DFT results

TaN in P-6m2, K in solid solution, element-rich limits at μi = μi(pure element) or where a vacancy formation energy reaches zero, other compounds neglected by PBEsol on r²SCAN geometries (remark: the same calculation in r2SCAN missed its lab check; a structure wasn't relaxed in its final electronic state; this route is in doubt) => activation energy for Ta-vacancy-mediated diffusion at equilibrium under Ta-rich conditions, referenced to the most stable site 6.44 eV, activation energy for Ta-vacancy-mediated diffusion at equilibrium under N-rich conditions, referenced to the most stable site 3.77 eV